compound, space group, theory, result
trigonal WCoNi2Si5, P3m1, MACE-MPA-0 (machine-learned potential), minimum optical phonon frequency ω_min at the Γ point (imaginary modes negative) 76.68 cm^-1
trigonal Mn2Fe5Co, P3m1, PBEsol, minimum optical phonon frequency ω_min at the Γ point (imaginary modes negative) 86.01 cm^-1
K2Po, Fm-3m, PBEsol, minimum optical phonon frequency ω_min at the Γ point (imaginary modes negative) 88.02 cm^-1; mean clamped-ion dielectric constant 3.961; n_∞ (orientational average) 1.990; refractive index difference n_e − n_o 0.000
monoclinic FeIr4Rh3, C2/m, PET-OMat-S (machine-learned potential), minimum optical phonon frequency ω_min at the Γ point (imaginary modes negative) 79.64 cm^-1
Ta5W4, I4/mmm, PBEsol, minimum optical phonon frequency ω_min at the Γ point (imaginary modes negative) 103.7 cm^-1
hexagonal Ti4SiC2Sb, P-6m2, SevenNet-0 (machine-learned potential), minimum optical phonon frequency ω_min at the Γ point (imaginary modes negative) 74.54 cm^-1
trigonal CoNi3Cu2, P3m1, PET-OMat-S (machine-learned potential), minimum optical phonon frequency ω_min at the Γ point (imaginary modes negative) 67.89 cm^-1
orthorhombic Sc5AsSe4, Immm, r2SCAN, minimum optical phonon frequency ω_min at the Γ point (imaginary modes negative) 77.39 cm^-1
tetragonal FePt2Ga, I4/mmm, r2SCAN, minimum optical phonon frequency ω_min at the Γ point (imaginary modes negative) 83.39 cm^-1
orthorhombic NbWMo2, Immm, PET-OMAD-S (machine-learned potential), minimum optical phonon frequency ω_min at the Γ point (imaginary modes negative) 158.6 cm^-1
Tl2O2ClBr, Pmm2, rVV10, minimum optical phonon frequency ω_min at the Γ point (imaginary modes negative) 35.04 cm^-1
orthorhombic In2VO5, Cmcm, MACE-MPA-0 (machine-learned potential), minimum optical phonon frequency ω_min at the Γ point (imaginary modes negative) -94.68 cm^-1
tetragonal Fe5Co4Ni, P4/m, EAM (force field), minimum optical phonon frequency ω_min at the Γ point (imaginary modes negative) 106.9 cm^-1
monoclinic Mg3Hf2TiN6, C2/m, PBEsol, minimum optical phonon frequency ω_min at the Γ point (imaginary modes negative) -163.7 cm^-1
orthorhombic Pd8InSn2, Immm, PBEsol, minimum optical phonon frequency ω_min at the Γ point (imaginary modes negative) 57.50 cm^-1
rhombohedral SrAu2Cu, R-3m, PBEsol, minimum optical phonon frequency ω_min at the Γ point (imaginary modes negative) 72.43 cm^-1